Within DFT-PBEsol, a neutral vacant Zr site (Va_Zr) (next to 4 In and 8 Zr) in HfZr6In (space group P4/mmm) (32-atom cell) is found to have a N(E) within ~0.4 eV of EF of 1.201 states/eV per atom.